According to ωB97M-V//ωB97X-D3(BJ), gaseous CoF(tmeda) (name: fluoro(tetramethylethylenediamine)cobalt) (remark: not checked against measurements; the ion is at best metastable) has an adiabatic electron affinity (optimised anion fragmented but still loosely held together) of -0.23 eV.

At the ωB97M-V//ωB97X-D3(BJ) level, gaseous Nb(tBu)Cl3 (name: (tert-butyl)trichloroniobium) (remark: not checked against measurements) shows an AEA (anion rearranges) of 2.05 eV.

According to ωB97M-V//ωB97X-D3(BJ), gaseous CuO (name: copper monoxide) (remark: unsure, as CCSD(T) disagrees) has an electron affinity E(optimized neutral) − E(optimized anion) of 1.38 eV.

At the r2SCAN-D4//ωB97X-D3(BJ) level, gaseous BMe3(SMe2) (name: (dimethyl sulfide)trimethylboron) (remark: not checked against measurements; the ion is at best metastable; a dipole-bound anion wouldn't show in this basis) shows an adiabatic electron affinity (optimised anion fragmented but still loosely held together) of 0.06 eV.

At the CCSD(T)//ωB97X-D3(BJ) level, gaseous ZrO2 (name: zirconium dioxide) shows an electron affinity E(optimized neutral) − E(optimized anion) of 1.66 eV.

According to B2GP-PLYP-D3(BJ)//ωB97X-D3(BJ), gaseous MnH2 (name: manganese dihydride) (remark: this method's mean absolute error is over its lab check's limit; spin-contaminated) has an electron affinity E(optimized neutral) − E(optimized anion) of 0.05 eV.

According to ωB97M-V//ωB97X-D3(BJ), gaseous YH(NEtMe) (name: (ethylmethylamido)hydridoyttrium) (remark: not checked against measurements) has an electron affinity E(optimized neutral) − E(optimized anion) of 0.72 eV.

At the PBE0-D3(BJ)//ωB97X-D3(BJ) level, gaseous La(OAc)3 (name: tris(acetato)lanthanum) (remark: not checked against measurements; the ion is at best metastable) shows an electron affinity E(optimized neutral) − E(optimized anion) of -0.10 eV and an anion VDE of 0.66 eV.

At the CCSD(T)//ωB97X-D3(BJ) level, gaseous BCl(AsH3) (name: (arsine)chloroboron) (remark: not checked against measurements; the neutral has a lower form; this method's vertical and adiabatic electronic energies are in an impossible order, so at least one is poor) shows an AEA (anion rearranges) of 3.02 eV.

According to ωB97M-V//ωB97X-D3(BJ), gaseous V(NtBu)I2 (name: (tert-butylimido)diiodovanadium) (remark: not checked against measurements) has an electron affinity E(optimized neutral) − E(optimized anion) of 2.74 eV.

At the ωB97M-V//ωB97X-D3(BJ) level, gaseous InCl3(CO) (name: carbonyltrichloroindium) (remark: not checked against measurements) shows an adiabatic electron affinity (optimised anion fragmented but still loosely held together) of 2.14 eV and a VDE (anion optimizes to a loose complex of fragments) of 3.48 eV.

At the ωB97M-V//ωB97X-D3(BJ) level, gaseous NiMe(cod) (name: (1,5-cyclooctadiene)(methyl)nickel) (remark: not checked against measurements) shows an AEA (anion rearranges) of 0.18 eV.

At the CCSD(T)//ωB97X-D3(BJ) level, gaseous Cu(NH3) (name: amminecopper) (remark: not checked against measurements) shows an adiabatic electron affinity (optimised anion fragmented but still loosely held together) of 0.89 eV and a VDE (anion optimizes to a loose complex of fragments) of 1.47 eV.

According to ωB97M-V//ωB97X-D3(BJ), gaseous Cr(CO)4 (name: tetracarbonylchromium) has an electron affinity E(optimized neutral) − E(optimized anion) of 1.51 eV.

At the r2SCAN-D4//ωB97X-D3(BJ) level, gaseous HfO2 (name: hafnium dioxide) shows an electron affinity E(optimized neutral) − E(optimized anion) of 2.08 eV.

According to ωB97M-V//ωB97X-D3(BJ), gaseous TiCl4(thf) (name: tetrachloro(tetrahydrofuran)titanium) (remark: not checked against measurements; far from the other functionals) has an electron affinity E(optimized neutral) − E(optimized anion) of 2.86 eV and an anion VDE of 3.29 eV.

According to PBE0-D3(BJ)//ωB97X-D3(BJ), gaseous NbO2 (name: niobium dioxide) has an electron affinity E(optimized neutral) − E(optimized anion) of 1.66 eV.

At the PBE0-D3(BJ)//ωB97X-D3(BJ) level, gaseous Cr(CO)5(CNMe) (name: pentacarbonyl(methyl isocyanide)chromium) (remark: not checked against measurements) shows an adiabatic electron affinity (optimised anion fragmented but still loosely held together) of 0.55 eV and a VDE (anion optimizes to a loose complex of fragments) of 2.88 eV.

At the CCSD(T)//ωB97X-D3(BJ) level, gaseous CoCp(PH3) (name: (cyclopentadienyl)(phosphine)cobalt) (remark: not checked against measurements; spin-contaminated) shows an electron affinity E(optimized neutral) − E(optimized anion) of -0.17 eV and an anion VDE of 0.20 eV.

At the PBE0-D3(BJ)//ωB97X-D3(BJ) level, gaseous Ru(CO)4(PH3) (name: tetracarbonyl(phosphine)ruthenium) (remark: not checked against measurements) shows an adiabatic electron affinity (optimised anion fragmented but still loosely held together) of 0.81 eV and a VDE (anion optimizes to a loose complex of fragments) of 2.48 eV.

According to r2SCAN-D4//ωB97X-D3(BJ), gaseous SbMe2(NHtBu) (name: (tert-butylamido)dimethylantimony) (remark: not checked against measurements; the ion is at best metastable) has an electron affinity E(optimized neutral) − E(optimized anion) of -0.49 eV and an anion VDE of 0.84 eV.

According to ωB97M-V//ωB97X-D3(BJ), gaseous TiCl3(NMe2) (name: trichloro(dimethylamido)titanium) (remark: not checked against measurements; unsure, as CCSD(T) disagrees) has an electron affinity E(optimized neutral) − E(optimized anion) of 2.34 eV and an anion VDE of 2.76 eV.

According to ωB97M-V//ωB97X-D3(BJ), gaseous Co(CO)2(NO)(NCMe) (name: (acetonitrile)dicarbonyl(nitrosyl)cobalt) (remark: not checked against measurements; spin-contaminated; the ion may have a lower form) has an adiabatic electron affinity (optimised anion fragmented but still loosely held together) of 1.13 eV.

According to PBE0-D3(BJ)//ωB97X-D3(BJ), gaseous Ni(CO)2 (name: dicarbonylnickel) (remark: the double hybrid and the other functionals disagree) has an electron affinity E(optimized neutral) − E(optimized anion) of 0.67 eV.